With r2SCAN on HSE06 geometries, we obtain for the (Hf_Al–Hf_Al) defect complex in AlN (charge +1, spin 1/2, about Cs symmetry, nucleus: Al with 4 N at 1.88 to 1.89 Å, 3.19 Å from the atom with the most spin, mean of 2 alike) (remark: the isotropic part lacks core polarization) a ²⁷Al Fermi contact coupling A_iso of 14.8 MHz and a ²⁷Al anisotropic hyperfine constant b (A∥ = a + 2b) of 0.86 MHz.
With PBEsol, we obtain for the band of the rock of CH3 bonded to N (the 2nd highest in wavenumber of 4 such; one mode per cell) at the reacting site after the step SiMe3(NMe2) → SiMe3* + NMe2* on adsorbate-free Cu(100) (1.0 nm² surface cell) (remark: not checked against measurements; the product may have lower forms) an IR intensity per cell from the dynamic dipole normal to the surface of 0.0 km/mol.
With r²SCAN, we obtain for a pair of carbon and hydrogen interstitials in cubic RuAl in Pm-3m, no. 221 (CsCl-type structure, 108-site supercell) (remark: not checked against measurements) a binding energy of the lowest-energy configuration found (positive = attractive) of 0.010 eV.
With ωB97M-V/C-PCM//B3LYP-D4, we obtain for water-induced Si–Br bond scission in the Si(SiH3)3–Br cluster model of post-halogen-etch Si in aqueous media (4 additional explicit water molecules, pure water, associative mechanism) (remark: this method missed its lab check; the change with temperature is unreliable; rough, as its top isn't a saddle) a log10(k_Eyring/s⁻¹) per bond at 80 °C in pure water of 5.2 and a log10(k_Eyring/s⁻¹) per bond at 160 °C in pure water of 5.2.
Calculations on outward F diffusion at NiAl(100) (Al-terminated) (F coverage 4.5 nm⁻² (3 per cell), least strongly bound atom, lowest-energy site at depth 2.15–4.3 Å → lowest-energy subsurface site at depth ≤ 2.15 Å, others stay on the surface) with RPBE on rescaled rev-vdW-DF2 geometries (remark: not checked against measurements) yield an overall classical barrier height (ZPE excluded) of 0.13 eV.
Calculations on the reaction Si-OH + CH3OH → Si-OCH3 + H2O of one molecule with one Si-OH bond in amorphous SiO2 with one OH group to six Si (modelled as Si36O75H6) (at one 1.61 Å bond picked for a low transition state, with the attacked Si bonded to 4 O, and the leaving O to 1 H and 1 Si at an angle of 121° to the bond) with r2SCAN+rVV10 (remark: this method missed its lab check on reaction energies; the glass is a bond-switching model; includes a lasting rearrangement of the glass) yield a reaction energy (relative to the gas-phase molecule and pristine glass, by-product in the gas phase, negative if exothermic) of 0.30 eV.
With ωB97M-V//r2SCAN+rVV10, we obtain for EtSH adsorbed on α-cristobalite SiO2(101) with 4.9 Cl per nm² (not dissociated, surface concentration 0.61E14 cm-2) (remark: not checked against measurements) a binding energy to the surface (negative if bound) of -0.34 eV.
Calculations on tetragonal TiAl3 in I4/mmm, no. 139 (D0₂₂, uniaxial tension along [001], other stresses relaxed) with PBEsol (remark: past the first instability in r2SCAN) yield a tensile stress (true) at 22.5% extension of 25.9 GPa, a tensile stress (true) at 25% extension of 26.5 GPa, a tensile stress (true) at 27.5% extension of 26.7 GPa, a tensile stress (true) at 30% extension of 26.6 GPa and a tensile stress (true) at 32.5% extension of 26.1 GPa.
Calculations on a metal with a share of the trapped electrons at an O vacancy (charge 0) in amorphous multicomponent oxide with In, Ga and Zn cations in a mole ratio of 3:2:1 with r2SCAN ΔSCF (remark: not checked against measurements; a learned potential made the glass; some sites may ionize in a larger cell; some sites aren't minima in HSE06; some sites include a lasting rearrangement of the glass) yield a mean In 3d core-level binding-energy shift over 28 In sites (relative to the In mean in the defect-free film) of -0.38 eV, a lowest In 3d chemical shift from the mean indium binding energy in the defect-free film (28 sites where the atom is indium) of -1.03 eV, an Eb(In 3d, highest of 28 In sites) − Eb(In 3d, defect-free film mean) of 0.23 eV, an In 3d binding energy shift scatter (1σ, 28 sites where the selected atom is In) of 0.28 eV, a mean shift in In 3d core-electron binding energy (ΔCEBE) across the 5 sites whose first coordination shell is 3 O, measured from the In average in the defect-free film of -0.35 eV and a mean shift in In 3d core-electron binding energy (ΔCEBE) across the 14 sites whose first coordination shell is 4 O, measured from the In average in the defect-free film of -0.40 eV.
With r²SCAN, we obtain for an O atom (bonded to 2 In and 2 Zn at 1.88 to 2.23 Å) in amorphous oxide of In and Zn in the atomic ratio 1:1 (quenched structure 6, no defects) (remark: such values missed their lab check; a learned potential made the glass) a ¹⁷O QCC (C_Q) of -1.28 MHz and an EFG tensor asymmetry of 0.57.
With HSE06, we obtain for Ta on Hf's site next to a vacancy of O in HfZrO4 in Pc (polar orthorhombic phase, Hf and Zr in alternate (001) planes, charge -2, spin 1/2, on the O site with 1 Hf and 2 Zr at a mean 2.11 Å, about C1 symmetry, nucleus: O with 1 Hf at 2.05 Å, 1 Ta at 2.12 Å and 1 Zr at 2.15 Å, 2.12 Å from the atom with the most spin) a ¹⁷O principal hyperfine coupling constant (smallest in magnitude) of -0.33 MHz, an intermediate-magnitude principal value of the ¹⁷O hyperfine tensor of -0.34 MHz, a principal component of A(¹⁷O) with the largest absolute value of -14.1 MHz and an A_iso^core(¹⁷O) of 2.41 MHz.
With HSE06, we obtain for a Si dangling bond (backed by two C and one N) with an added O near the nitrided SiO2/4H-SiC(11-20) interface (distance 0.7 Å from interface 2 into 4H-SiC) (remark: one site in one model; shallow levels aren't counted; a lower structure may be missing) a favoured charge state with the Fermi energy at the 4H-SiC VBM of 0.00 e and a defect charge state with the Fermi level at the conduction band edge of 4H-SiC of -1 e.
Calculations on a Cr_i center in tetragonal Ta4N5 in I4/m, no. 87 with r²SCAN yield a Bader charge on Cr of 1.49 e, a local magnetic moment on Cr of 2.23 Bohr magnetons, a V_rel of 3.9 Å^3 and a d_min(Cr-N) of 2.10 angstrom.
With r²SCAN, we obtain for an O atom (bonded to 2 In and 1 Ga; 2.52 Å from the defect) at an O vacancy (charge +2; the missing O was bonded to 1 In and 2 Ga; nearest metals In at 1.8 Å, Ga at 2.2 Å, Ga at 2.5 Å, In at 3.2 Å and Ga at 3.5 Å) in amorphous In-Ga-Zn oxide (In:Ga:Zn = 1:4:1) (remark: such values missed their lab check; a learned potential made the glass; includes a lasting rearrangement of the glass) a ¹⁷O QCC (C_Q) of 6.86 MHz and an EFG tensor asymmetry of 0.45.
With r²SCAN, we obtain for a Cd_In center in c-In2O3 (C2 site of the In sublattice, net charge -1) a Cd displacement from the ideal lattice site of 0.02 angstrom.
With r2SCAN+rVV10, we obtain for the etch step (*Ge)(*GeH)2Ge• + ClF3(g) → (*Ge)(*GeH)2GeF + ClF2(g) (the dangling bond taking F from ClF3) on H-terminated Ge(110) (one H per surface Ge atom) (cell area 1.36 nm²) (remark: not checked against measurements; a structure isn't fully relaxed; other bonds change too) an overall reaction energy (isolated reactants to isolated products) of -2.80 eV and a desorption energy of the gas-phase product of 2.02 eV.
Calculations on the band of the N-H stretch of hydrogen-bonded NH bonded to C and Si (one mode per cell) at the reacting site before the step O-SiH2(NHtBu)* + H2O → O-SiH2(OH)* + tBuNH2 (earlier: SiH2(NHtBu)2 binds at O-H and loses NHtBu as tBuNH2) on amorphous InGaZnO4 with 6.9 OH per nm² (1.2 nm² cell) with r2SCAN+rVV10 (remark: such values missed their lab check in r2SCAN+rVV10; one small patch, and a learned potential made the glass; rough for a hydrogen-bonded group) yield an anharmonicity-corrected wavenumber (Morse model) of 3138 cm-1.
Calculations on a Si atom (bonded to 3 N at 1.60 to 1.68 Å; 2.1 Å from the defect's centre; 6.6 Å into the amorphous Si3N4 from the interface) at an N vacancy (charge 0; spin moment 1 μB; 6.2 Å into the amorphous Si3N4 from the interface) in a stack of SiO2-on-Si3N4 structure with r2SCAN ΔSCF on HSE06 geometries (remark: atoms' shifts narrowly missed their lab check; one small model of the interface; the mean of any spin-split line; the frozen core made Si's shifts 12% too large in test molecules) yield a XPS binding-energy shift of Si 2p from the same atom's defect-free value of -0.54 eV.
With HSE06, we obtain for the (N_O–Si_Zr) defect complex in monoclinic ZrO2 (charge +2, spin 1/2, on the O site with 3 Zr at a mean 2.09 Å, about C1 symmetry, nucleus: N with 1 O at 1.36 Å, 1 Si at 1.84 Å and 1 Zr at 2.24 Å, part of the defect and with the most spin) a smallest-magnitude principal value of the ¹⁴N hyperfine tensor of -1.40 MHz, an intermediate-magnitude principal value of the ¹⁴N hyperfine tensor of -3.85 MHz, a largest-magnitude principal value of the ¹⁴N hyperfine tensor of 120 MHz and a core contribution to A_iso(¹⁴N) of -40.9 MHz.
Calculations on the reaction Hf(NEtMe)4 → Hf(NEtMe)3* + NEtMe* (dissociative adsorption) on adsorbate-free monoclinic HfO2(-111) (1.31 nm² supercell) with rev-vdW-DF2//r2SCAN+rVV10 (remark: r2SCAN+rVV10 missed its lab check on barriers; a higher saddle may lie on the way; a lower path may exist; crowded by its periodic images; the saddle covers only a later part of the step; the saddle covers only part of the step) yield a reverse barrier of 0.51 eV.
Calculations on a neutral Bi atom on Si's site in H/Si(001)-(2×1) surface subjected to −3.0% in-plane biaxial strain (cell area 2.22 nm²) with r2SCAN+rVV10 (remark: its k-points omit Γ, so the gap may be too wide; the dopant has lost some of that site's bonds) yield a highest occupied level of the slab with Bi in the top atomic layer, relative to vacuum of -4.85 eV and a lowest unoccupied level of the slab with Bi in the top atomic layer, relative to vacuum of -3.88 eV.
With RPBE//r2SCAN+rVV10, we obtain for the reaction H(g) + F* → HF(g) (abstraction by a radical) at a surface C atom on otherwise H-covered diamond(110) (a neighbouring C bears H, 1.07 nm² cell) (remark: r2SCAN+rVV10 missed its lab check on barriers) a barrier height referenced to the adsorbed state of 0.52 eV, a relative energy of the transition state (zero = separated reactants) of 0.59 eV, a backward barrier from the adsorbed products of 2.07 eV and a max(Ej − Ei) over all states i and later states j of the reaction path, including the desorbed state of 0.59 eV.
Calculations on an N atom (bonded to 3 Si at 1.79 to 1.82 Å; 2.3 Å from the defect's centre; 4.8 Å into the amorphous Si3N4 from the interface at the Ga face (0001) of GaN) at an N vacancy (charge +1; 3.7 Å into the amorphous Si3N4 from the interface at the Ga face (0001) of GaN) in a stack of Si3N4 on the polar faces of GaN with PBEsol ΔSCF on HSE06 geometries (remark: atoms' shifts narrowly missed their lab check; one small model of the interface; includes a wider rearrangement of the stack; a lower structure may be missing) yield a XPS binding-energy shift of N 1s from the same atom's defect-free value of 0.53 eV, an initial-state contribution to the N 1s core-level shift relative to the same atom without the defect of 0.66 eV and a final-state relaxation contribution to the N 1s BE shift vs. the same atom with no defect of -0.13 eV.
With HSE06 on r2SCAN geometries, we obtain for a Ga atom (bonded to 5 O; to 4 O without the defect; 2.48 Å from the defect) at interstitial H (charge -1; as a hydroxyl; nearest metals Zn at 2.4 Å, Ga at 2.5 Å, Ga at 2.5 Å, Ga at 2.6 Å and Zn at 3.3 Å) in amorphous In-Ga-Zn oxide (In:Ga:Zn = 2:1:3) (remark: such values missed their lab check; a learned potential made the glass; metals trap two of the electrons, and in HSE06 such forms are almost never as stable as charge +1; includes a lasting rearrangement of the glass) a ⁷¹Ga quadrupole coupling constant (C_Q) of -15.9 MHz.
Calculations on an In atom (bonded to 6 O; 3.53 Å from the defect) at interstitial H (charge -1; as a hydroxyl; nearest metals In at 2.4 Å, In at 2.7 Å, In at 2.7 Å, In at 2.8 Å and Zn at 2.8 Å) in amorphous oxide of In and Zn in the atomic ratio 2:1 with r²SCAN (remark: such values missed their lab check, which had only other elements; a learned potential made the glass; the structure isn't a minimum in HSE06; it may ionize in a larger cell; metals trap two of the electrons, and in HSE06 such forms are almost never as stable as charge +1) yield a C_Q(¹¹⁵In) of 301 MHz and an EFG tensor asymmetry of 0.57.
Calculations on the reaction AsH* → As* + H* (decomposition of an adsorbed fragment; the group's H moves to a surface Ge atom that is two bonds from its site) bridging the two atoms of one dimer (Ge and Ge) on Ge-terminated Si(001)-2×1, otherwise clean (cell area 2.36 nm²) with transition-state theory on RPBE//r2SCAN+rVV10 (remark: r2SCAN+rVV10 missed its lab check on barriers; the path was followed in a higher electronic state) yield a log10 of the barrier-crossing rate constant (k in s⁻¹) at 400 °C of 6.3, a log10 of the barrier-crossing rate constant (k in s⁻¹) at 600 °C of 7.9, a log10 of the barrier-crossing rate constant (k in s⁻¹) at 800 °C of 8.8 and a log10 of the barrier-crossing rate constant (k in s⁻¹) at 1000 °C of 9.5.
Calculations on an O atom (bonded to 3 In and 1 Zn; 3.96 Å from the defect) at interstitial H (charge +1; as a hydroxyl; nearest metals Zn at 2.3 Å, Zn at 2.4 Å, In at 2.7 Å, Zn at 2.9 Å and Zn at 3.2 Å) in amorphous In-Zn oxide (In:Zn = 1:3) with r²SCAN (remark: not checked against measurements; a learned potential made the glass; includes a lasting rearrangement of the glass; without the cell's charged background, about 0.2 eV higher per unit of positive charge; with the core hole its sign may differ) yield an initial-state contribution to the O 1s binding energy shift from the average over O atoms in the defect-free film of -0.15 eV and a ΔEB(O 1s, initial state) with respect to the same site in the defect-free cell of -0.17 eV.
Calculations on the (In_Si–Cr_i) defect complex in Si (net magnetization 4 μB (q = +1), 5 μB (q = 0)) with DD-r2SCAN (remark: such values missed their lab check) yield an emission bandwidth at 0 K for electron capture by a center of charge +1 of 0.09 eV.
With PBEsol, we obtain for the polar Pca2₁ phase of Hf0.5Zr0.5O2 with 6.25 cat.% Ca and compensating vacancies on 3.12% of O sites (on a (111) polar-phase template at -2% epitaxial strain, in its own energetically favored orientation, one Hf15Zr15Ca2O62 quasirandom configuration) (remark: not checked against measurements) a relative energy with respect to the ferroelectric Pca2_1 film of 0.0 meV per formula unit.
With r²SCAN, we obtain for a Ga atom (bonded to 4 O; 3.27 Å from the defect) at an O vacancy (charge +2; the missing O was bonded to 4 Zn; nearest metals Zn at 2.3 Å, Zn at 2.5 Å, Zn at 2.7 Å, Zn at 2.7 Å and Ga at 3.3 Å) in amorphous oxide of Ga and Zn in the atomic ratio 1:1 (remark: not checked against measurements; a learned potential made the glass; without the cell's charged background, about 0.2 eV higher per unit of positive charge; with the core hole its sign may differ) an initial-state contribution to the Ga 1s binding energy shift from the average over Ga atoms in the defect-free film of -0.03 eV and a ΔEB(Ga 1s, initial state) with respect to the same site in the defect-free cell of 0.26 eV.
Calculations on an ordered monolayer of the sulfonic acid C4H10O3S (R-SO3H → RSO3* + H*, R = butyl, H* on a surface anion) on bare α-Al2O3(1-102) (2.74 molecules per nm², 2 per cell) with optB88-vdW on rev-vdW-DF2 geometries (remark: this kind of calculation missed its lab check; such changes were mostly too negative) yield a change in work function after coating, taken as the vacuum-level step with band bending neglected of -0.34 eV.
With r²SCAN, we obtain for Zn,W-codoped polar orthorhombic Hf0.5Zr0.5O2 (Pca2₁) with 3.12% Zn and 3.12% W on the cation sites (0 GPa, Hf15Zr15ZnWO64 quasirandom supercell, single configuration) (remark: not checked against measurements) an a-axis lattice constant of 5.266 angstrom, a lattice constant b of 5.043 angstrom and a c lattice parameter of 5.075 angstrom.